formula & symmetry & method & result \\
\hline
AuSiSrZn$_2$ & I4mm & r2SCAN & D(E$_F$) with spin-orbit interaction 0.29 per eV per atom \\
Na$_2$S$_4$SbSc & Imma & HSE06 & computed bandgap 1.94 eV \\
F$_9$K$_3$Ni$_2$Sr & P-3m1 & r2SCAN+U & hull distance 58 meV/atom; theoretical density 3.58 g/cm³ \\
Pd$_4$RhY$_5$ & P4/mmm & r2SCAN & Fermi-level DOS projected onto Y 4d orbitals (per eV per Y atom) 0.60; Fermi-level DOS projected onto Rh 4d orbitals (per eV per Rh atom) 0.63; Fermi-level DOS projected onto Pd 4d orbitals (per eV per Pd atom) 0.16 \\
Ca$_5$Cu$_2$O$_{12}$Rh$_2$ & P1 & r2SCAN+U & ΔE$_f$ -2.00 eV per atom \\
Br$_6$Cd$_2$Mg & C2/m & r2SCAN+rVV10 & m*$_e$ (∥ layers) 0.33 m0; density of states effective mass for electrons 0.33 m0; conduction-band effective DOS at room temperature 4.8e+18 cm^-3; gap to the next-higher conduction band 0.77 eV; hole mass 1.6 m0; in-plane hole effective mass 1.9 m0 \\
Cl$_2$O$_2$Sr$_2$Zn & I4/mmm & r2SCAN & magnitude of the Zn quadrupole coupling constant 43.9 MHz; highest pure quadrupole resonance frequency of zinc 13.2 MHz; V$_{zz}$ at the O nucleus 5.71 ×10²¹ V/m²; η$_Q$(O) 0.51; magnitude of the O quadrupole coupling constant 3.54 MHz; highest pure quadrupole resonance frequency of oxygen 1.01 MHz \\
ErCrTeO6 & P-31c & r2SCAN+U & tellurium 5p occupation number per atom 1.2; mean energy of the filled tellurium 5p states measured from the valence band edge -6.18 eV; oxygen 2p occupation number per atom 5.0; mean energy of the filled oxygen 2p states measured from the valence band edge -3.27 eV \\